Task: estimate the r2SCAN result for Pd3Cu2Ag3 (Immm, orthorhombic).
Answer: per-atom electron population of the occupied Pd(4d) states 9.5, barycentre of the filled part of the Pd 4d band referenced to the Fermi energy -2.18 eV, per-atom electron population of the occupied Cu(3d) states 9.8, barycentre of the filled part of the Cu 3d band referenced to the Fermi energy -2.19 eV, per-atom electron population of the occupied Ag(4d) states 9.8 and barycentre of the filled part of the Ag 4d band referenced to the Fermi energy -4.50 eV

Task: estimate the r2SCAN result for Ni5Pt7 (Pmmm, orthorhombic).
Answer: magnetisation μ_0M 0.45 T and spin polarisation P(E_F) -43 %

Task: estimate the r2SCAN result for Sr2RhPt3Sn4 (P-4m2, tetragonal).
Answer: total DOS at the Fermi energy calculated with SOC 0.56 per eV per atom

Q: What does r2SCAN give for Ru2RhAl3 (Cmmm, orthorhombic)?
A: The Ru 4d projected DOS at the Fermi level (states/eV per Ru atom) is 1.31, the Rh 4d projected DOS at the Fermi level (states/eV per Rh atom) is 0.47 and the Al 3p projected DOS at the Fermi level (states/eV per Al atom) is 0.14.

Q: What does r2SCAN give for Ca3CuAl3Ge2 (P-62m)?
A: The average net Bader charge per Ca atom is 1.33 e, the average net Bader charge per Cu atom is -1.52 e, the average net Bader charge per Al atom is 0.55 e and the average net Bader charge per Ge atom is -2.06 e.

Q: What does r2SCAN give for AgScF4 (Cmmm, orthorhombic)?
A: The CBM effective mass is 0.68 m_0.

Q: What does r2SCAN give for Ca2MgSn5 (Pbam)?
A: The average Bader volume of Ca is 14.3 Å^3, the average Bader volume of Mg is 9.3 Å^3 and the average Bader volume of Sn is 34.0 Å^3.

Q: What does r2SCAN give for RhPd2Pt (P4/mmm)?
A: The net spin moment is 0.61 μB/atom.

Task: estimate the r2SCAN result for Sr2Zn6Sn3 (P-62m, hexagonal).
Answer: bulk elastic modulus 51 GPa

Task: estimate the r2SCAN result for SnO(SeO3) (Ima2, orthorhombic).
Answer: ΔH_f -1.25 eV/atom

Task: estimate the r2SCAN result for Cu6Si (R-3m, rhombohedral) (remark: elastically unstable).
Answer: stiffness matrix element C11 274 GPa, stiffness matrix element C12 126 GPa, stiffness matrix element C13 90.6 GPa, stiffness matrix element C33 309 GPa, stiffness matrix element C44 29.1 GPa and stiffness matrix element C14 48.0 GPa

Task: estimate the r2SCAN result for Co2Ir3Pt2 (Cmmm, orthorhombic).
Answer: total DOS at the Fermi energy calculated with SOC 0.91 per eV per atom and cohesive energy E_c including the spin-orbit interaction 5.53 eV/atom

Q: What does r2SCAN give for La8In2Ga (Immm, orthorhombic)?
A: The cell volume per atom is 32.7 Å3/atom.

Task: estimate the r2SCAN+rVV10 result for Ag2CuUCl8 (P2/m, monoclinic).
Answer: total DOS at the Fermi energy calculated with SOC 0.29 per eV per atom

Q: What does r2SCAN give for Mg2IrZn (Cmcm) (remark: metallic, and in good metals electrons carry most of the heat)?
A: The Pugh ratio (K/G) is 1.93, the longitudinal acoustic velocity is 4.53 km s⁻¹, the transverse elastic wave velocity v_t is 2.51 km s⁻¹, the average sound speed v_avg is 2.80 km s⁻¹, the θ_Debye is 327 K and the theoretical minimum κ_L is 0.82 W/mK.

Task: estimate the r2SCAN result for Mg2NiIr (P4/mmm).
Answer: calculated energy gap 0.00 eV

Task: estimate the r2SCAN result for ScAuGaAl (Pmmm, orthorhombic).
Answer: EFG V_zz (Sc) 0.47 ×10²¹ V/m², η of the EFG at Sc 0.74, magnitude of C_Q(Sc) 2.52 MHz, highest Sc NQR frequency 0.509 MHz, EFG V_zz (Ga) 6.80 ×10²¹ V/m² and η of the EFG at Ga 0.93

As measured, BiOCl (P4/nmm) has a band gap of 3.22 eV.
Task: estimate the HSE06 result for tetragonal BiOCl (P4/nmm, tetragonal).
Answer: calculated energy gap 3.58 eV

Q: What does r2SCAN give for Ba2Pd3AgGa4 (P-4m2, tetragonal)?
A: The Ba 5d projected DOS at the Fermi level (states/eV per Ba atom) is 0.59, the Pd 4d projected DOS at the Fermi level (states/eV per Pd atom) is 0.22, the Ag 4d projected DOS at the Fermi level (states/eV per Ag atom) is 0.068, the Ga 4s projected DOS at the Fermi level (states/eV per Ga atom) is 0.059 and the Ga 4p projected DOS at the Fermi level (states/eV per Ga atom) is 0.71.

Q: What does r2SCAN give for La2Mg16Pd (R3m)?
A: The plasma frequency is 2.71 eV, the √⟨v_F²⟩ is 3.45 ×10⁵ m/s, the ρ_0λ product is 25.5 ×10⁻¹⁶ Ω m², the smallest principal plasma frequency is 2.35 eV, the Drude plasma energy (maximum over directions) is 3.31 eV and the ρ × λ (best axis) is 17.5 ×10⁻¹⁶ Ω m².

Task: estimate the r2SCAN+rVV10 result for SiTe2 (Ibam, orthorhombic).
Answer: hole mass along the b-axis 0.75 m_0, m*_h,∥c 0.86 m_0 and hole mass along the a-axis 1.2 m_0

Task: estimate the r2SCAN result for LaMnAs2 (P4/nmm, tetragonal).
Answer: magnitude of C_Q(Mn) 8.16 MHz and highest Mn NQR frequency 2.40 MHz

Q: What does r2SCAN give for Sc2Rh2Ga3Ge (Cm)?
A: The Sc 3d projected DOS at the Fermi level (states/eV per Sc atom) is 0.74, the Rh 4d projected DOS at the Fermi level (states/eV per Rh atom) is 0.43, the Ga 4s projected DOS at the Fermi level (states/eV per Ga atom) is 0.031, the Ga 4p projected DOS at the Fermi level (states/eV per Ga atom) is 0.31, the Ge 4s projected DOS at the Fermi level (states/eV per Ge atom) is 0.026 and the Ge 4p projected DOS at the Fermi level (states/eV per Ge atom) is 0.25.

Q: What does r2SCAN+rVV10 shifted to the HSE06 gap give for MgSb2Se4 (C2/m, monoclinic)?
A: The refractive index at 589 nm for light polarized at 39° to a is 4.25, the RI at 589 nm (along b) is 5.05 and the refractive index at 12° from [001] at a wavelength of 589 nm is 5.13.